Computed values

1. diamond cubic Si (Fd-3m), Sn on Si's site next to interstitial C, charge -1, spin 1/2, about Cs symmetry, nucleus: Si with 1 C at 1.79 Å, 2 Si at 2.31 Å and 1 Sn at 2.62 Å, 2.67 Å from the atom with the most spin: HSE06 (remark: probably depends on the cell's size; the isotropic part lacks core polarization) isotropic ²⁹Si hyperfine coupling a -50.6 MHz, axial ²⁹Si hyperfine coupling b (A∥ = a + 2b) -1.62 MHz